| Compound | Space group | Case | Theory | Remark | Result |
|---|---|---|---|---|---|
| Ru | P63/mmc | slip by 1/3[2-1-10] on the (0001) plane | LDA on r2SCAN geometries | not checked against measurements | unstable stacking fault energy γ_usf with in-plane relaxation also allowed 1070 mJ/m² |
| SnO2 | P42/mnm | [100](001) slip, interplanar spacing 1.60 Å at the slip plane | PBEsol on r2SCAN geometries | not checked against measurements | unstable stacking-fault energy, relaxed only along the normal 4202 mJ/m² |